CdSnO3 (R3m)
functional: MACE-MPA-0 (machine-learned potential)
frequency of the lowest Γ-point optical mode (negative values denote imaginary frequencies): 93.10 cm^-1

SrO2 (I4/mmm, tetragonal)
functional: DFT (PBE)
frequency of the lowest Γ-point optical mode (negative values denote imaginary frequencies): -25.83 cm^-1

Ba4Zr3SnO12 (P4/mmm, tetragonal), -2% (001) biaxial strain
functional: DFT (PBEsol)
frequency of the lowest Γ-point optical mode (negative values denote imaginary frequencies): 63.47 cm^-1

rock-salt ZrN (Fm-3m, cubic), +3% biaxial strain parallel to (001), zero out-of-plane strain
functional: DFT-LDA
frequency of the lowest Γ-point optical mode (negative values denote imaginary frequencies): 431.5 cm^-1

NbSSe, two-dimensional structure, in-plane εxx = εyy = +1%
functional: GFN1-xTB (tight binding)
frequency of the lowest Γ-point optical mode (negative values denote imaginary frequencies): 136.4 cm^-1

TiPtSn (F-43m), on the lattice of TiPtGe
functional: DFT (PBE)
frequency of the lowest Γ-point optical mode (negative values denote imaginary frequencies): 218.0 cm^-1
relative permittivity εr (electronic contribution, averaged over directions): 18.69
orientationally averaged refractive index in the long-wavelength limit: 4.323
birefringence Δn (ne − no): 0.000

MoPdSi (F-43m, cubic)
functional: PET-OMat-S (machine-learned potential)
frequency of the lowest Γ-point optical mode (negative values denote imaginary frequencies): 182.6 cm^-1

wurtzite InSb, uniaxial strain ε = +1.6% along [1-100]
functional: PBE+D3
frequency of the lowest Γ-point optical mode (negative values denote imaginary frequencies): 22.79 cm^-1

SnSb2S2Te2, two-dimensional structure
functional: DFT (PBEsol)
frequency of the lowest Γ-point optical mode (negative values denote imaginary frequencies): 30.42 cm^-1

Cd2HgS3 (I-4m2, tetragonal), -1% (001) biaxial strain
functional: DFT (PBEsol)
frequency of the lowest Γ-point optical mode (negative values denote imaginary frequencies): 30.87 cm^-1

rock-salt NaH, +2% (001) biaxial strain
functional: DFT (PBE)
frequency of the lowest Γ-point optical mode (negative values denote imaginary frequencies): 422.2 cm^-1
relative permittivity εr (electronic contribution, averaged over directions): 3.126

ordered Si0.5Ge0.25Sn0.25 (P3m1, trigonal), +3% (0001) biaxial strain
functional: DFT (PBE)
frequency of the lowest Γ-point optical mode (negative values denote imaginary frequencies): 58.90 cm^-1

Ga2ScN3 (P6_3mc, hexagonal)
functional: PET-OMat-S (machine-learned potential)
frequency of the lowest Γ-point optical mode (negative values denote imaginary frequencies): 51.96 cm^-1

SrCaTiSnO6 (P4mm, tetragonal)
functional: rigid-ion Morse (force field)
frequency of the lowest Γ-point optical mode (negative values denote imaginary frequencies): 66.99 cm^-1

NaAgClBr (R3m, rhombohedral)
functional: MACE-MPA-0 (machine-learned potential)
frequency of the lowest Γ-point optical mode (negative values denote imaginary frequencies): 46.04 cm^-1

SiO2 (P6_322, hexagonal), at 6 gigapascals
functional: PBEsol+D3(BJ)
frequency of the lowest Γ-point optical mode (negative values denote imaginary frequencies): -110.4 cm^-1

PtNiGe (P6_3/mmc, hexagonal)
functional: PET-OMat-S (machine-learned potential)
frequency of the lowest Γ-point optical mode (negative values denote imaginary frequencies): 14.48 cm^-1

Cd2GaTaAs4 (Pmm2, orthorhombic)
functional: r2SCAN meta-GGA
frequency of the lowest Γ-point optical mode (negative values denote imaginary frequencies): 38.50 cm^-1

C (Fd-3m), +2.4% biaxial strain in the (001) plane
functional: LCBOP (force field)
frequency of the lowest Γ-point optical mode (negative values denote imaginary frequencies): 862.9 cm^-1

ordered Ba0.5Sr0.5F2 (P4/mmm, tetragonal)
functional: DFT (PBE)
frequency of the lowest Γ-point optical mode (negative values denote imaginary frequencies): 101.3 cm^-1
relative permittivity εr (electronic contribution, averaged over directions): 2.281
orientationally averaged refractive index in the long-wavelength limit: 1.510
birefringence Δn (ne − no): 0.002

RuPt2NiSi4 (Pm, monoclinic)
functional: MACE-MPA-0 (machine-learned potential)
frequency of the lowest Γ-point optical mode (negative values denote imaginary frequencies): 71.49 cm^-1

In4PN3 (P-43m, cubic)
functional: r2SCAN meta-GGA
frequency of the lowest Γ-point optical mode (negative values denote imaginary frequencies): 97.36 cm^-1

ordered Hg0.5Zn0.5Te (P-4m2, tetragonal)
functional: DFT (PBEsol)
frequency of the lowest Γ-point optical mode (negative values denote imaginary frequencies): 30.68 cm^-1

CsHgIBr2 (P4/mmm)
functional: DFT (PBE)
frequency of the lowest Γ-point optical mode (negative values denote imaginary frequencies): 13.61 cm^-1